DFT results

DFT (r2SCAN) run on TiFe6Ga (P4/mmm) finished: volume = 12 Å³/atom
DFT (r2SCAN) run on CeMnAl2 (Cmcm, #63) finished: field gradient Vzz (Mn) = 6.85 ×10²¹ V/m², field gradient's asymmetry (Mn) = 0.46, quadrupole coupling size (Mn) = 54.7 MHz, highest NQR line (Mn) = 15.8 MHz, field gradient Vzz (Al) = 1.00 ×10²¹ V/m², field gradient's asymmetry (Al) = 0.21
DFT (r2SCAN) run on Mn5As4 (I4/m, #87) finished: formation energy = -0.4 eV/atom
r2SCAN+rVV10 run on C6H18Cl3InO3S3 (P-1, #2) finished: mean electron effective mass = 6.70 m_e
DFT (r2SCAN) run on NiCo2Te4 (Fd-3m) finished: bulk modulus = 91 GPa
DFT (r2SCAN) run on NbNi3 (Pmmn, #59) finished: interband ε2 (0.5 eV) = 39, interband ε2 (0.75 eV) = 34, interband ε2 (1 eV) = 32, interband ε2 (1.25 eV) = 36, interband ε2 (1.5 eV) = 35, interband ε2 (2 eV) = 34
r2SCAN+rVV10 run on CrV3Se8 (R-3m, #166) finished: net magnetic moment = 0.0 μB/atom
r2SCAN shifted to the HSE06 gap run on Ca4N2Se (Cmcm, #63) finished: calculated onset above band gap = 0.23 eV, onset of direct absorption at 10 per μm = 2.55 eV, direct absorption at 589 nm = 1.4 per μm, efficiency of an ideal solar cell 0.5 μm thick by direct absorption = 19.4 %
DFT (r2SCAN) run on La2NbO5 (I4/m) finished: calculated least direct gap = 2.00 eV
DFT (r2SCAN) run on KAsO2 (Pbcm) finished: distance to the next valence band = 0.00 eV
DFT (r2SCAN) run on Mg2Ru5SiB2 (P4/mbm, #127) finished: net magnetic moment = 0.0 μB/atom
DFT (r2SCAN) run on Mg17Zn11Si (Cm, #8) finished: nearest neighbours (Zn–Si) = 2.55 Å, nearest neighbours (Zn–Zn) = 2.58 Å, nearest neighbours (Mg–Zn) = 2.77 Å, nearest neighbours (Mg–Si) = 2.79 Å, nearest neighbours (Mg–Mg) = 2.94 Å